Computed values

formula	symmetry	system	method	remark	number of unpaired electrons in the 0 charge state	number of unpaired electrons in the -1 charge state
8H-ZnS	P63mc	Li on Zn's site, site 2b at 1/3 2/3 0.12	r2SCAN with HSE06 band edges	further charges may be stable	1	0.00